Simulation summary

We ran DFT (r2SCAN) on La2TeF4 (#166) (300 K) and found that its 50% thermal conductivity accumulation frequency at 100 nm grain size is 67 cm^-1 and its 90% thermal conductivity accumulation frequency at 100 nm grain size is 163 cm^-1.
When Sr2AlVO5 (#46) (300 K) is calculated with r²SCAN+U, the 50% thermal conductivity accumulation frequency at 100 nm grain size is 76 cm^-1 and the 90% thermal conductivity accumulation frequency at 100 nm grain size is 388 cm^-1.
We ran DFT (r2SCAN) on BaPt4As6 (#15) (300 K) and found that its 50% thermal conductivity accumulation frequency at 100 nm grain size is 63 cm^-1 and its 90% thermal conductivity accumulation frequency at 100 nm grain size is 129 cm^-1.
When ZnTi(BO3)2 (P21/c) (at 300 K) is calculated with DFT (r2SCAN), the 50% thermal conductivity accumulation frequency at 100 nm grain size is 111 cm^-1 and the 90% thermal conductivity accumulation frequency at 100 nm grain size is 357 cm^-1.
We ran r²SCAN+rVV10 on Sr3P2S8 (#167) (300 K) and found that its 50% thermal conductivity accumulation frequency at 100 nm grain size is 39 cm^-1 and its 90% thermal conductivity accumulation frequency at 100 nm grain size is 137 cm^-1.
We ran DFT (r2SCAN) on Ru(TeO3)2 (#14) (600 K) and found that its 50% thermal conductivity accumulation frequency at 100 nm grain size is 47 cm^-1 and its 90% thermal conductivity accumulation frequency at 100 nm grain size is 187 cm^-1.
When BaSrBi2O6 (#4) (300 K) is calculated with DFT (r2SCAN), the 50% thermal conductivity accumulation frequency at 100 nm grain size is 47 cm^-1 and the 90% thermal conductivity accumulation frequency at 100 nm grain size is 389 cm^-1.
When LaY3S6 (P21/m) (at 300 K) is calculated with DFT (r2SCAN), the 50% thermal conductivity accumulation frequency at 100 nm grain size is 65 cm^-1 and the 90% thermal conductivity accumulation frequency at 100 nm grain size is 140 cm^-1.
We ran DFT (r2SCAN) on CdZn3S4 (#215) (600 K) and found that its 50% thermal conductivity accumulation frequency at 100 nm grain size is 53 cm^-1 and its 90% thermal conductivity accumulation frequency at 100 nm grain size is 130 cm^-1.
When VMo3Se8 (#187) (600 K) is calculated with r²SCAN+rVV10, the 50% thermal conductivity accumulation frequency at 100 nm grain size is 81 cm^-1 and the 90% thermal conductivity accumulation frequency at 100 nm grain size is 137 cm^-1.
We ran DFT (r2SCAN) on Ba2CuGaS4 (#11) (300 K) and found that its 50% thermal conductivity accumulation frequency at 100 nm grain size is 50 cm^-1 and its 90% thermal conductivity accumulation frequency at 100 nm grain size is 169 cm^-1.
When AgZn2GaO4 (#121) (300 K) is calculated with DFT (r2SCAN), the 50% thermal conductivity accumulation frequency at 100 nm grain size is 103 cm^-1 and the 90% thermal conductivity accumulation frequency at 100 nm grain size is 200 cm^-1.
We ran DFT (r2SCAN) on SrCaO2 (#141) (300 K) and found that its 50% thermal conductivity accumulation frequency at 100 nm grain size is 94 cm^-1 and its 90% thermal conductivity accumulation frequency at 100 nm grain size is 256 cm^-1.
When SrGeTeO6 (#149) (300 K) is calculated with DFT (r2SCAN), the 50% thermal conductivity accumulation frequency at 100 nm grain size is 91 cm^-1 and the 90% thermal conductivity accumulation frequency at 100 nm grain size is 306 cm^-1.
When CuCoV4O12 (P1) (at 300 K) is calculated with r²SCAN+U, the 50% thermal conductivity accumulation frequency at 100 nm grain size is 68 cm^-1 and the 90% thermal conductivity accumulation frequency at 100 nm grain size is 538 cm^-1.
When Sm3CuSiS7 (#173) (600 K) is calculated with DFT (r2SCAN), the 50% thermal conductivity accumulation frequency at 100 nm grain size is 44 cm^-1 and the 90% thermal conductivity accumulation frequency at 100 nm grain size is 116 cm^-1.
We ran r²SCAN+U on FeRuO4 (#109) (600 K) and found that its 50% thermal conductivity accumulation frequency at 100 nm grain size is 104 cm^-1 and its 90% thermal conductivity accumulation frequency at 100 nm grain size is 231 cm^-1.
We ran DFT (r2SCAN) on Bi2PdO4 (#130) (300 K) and found that its 50% thermal conductivity accumulation frequency at 100 nm grain size is 44 cm^-1 and its 90% thermal conductivity accumulation frequency at 100 nm grain size is 164 cm^-1.
When Sr3Al2WO9 (#164) (600 K) is calculated with DFT (r2SCAN), the 50% thermal conductivity accumulation frequency at 100 nm grain size is 112 cm^-1 and the 90% thermal conductivity accumulation frequency at 100 nm grain size is 389 cm^-1.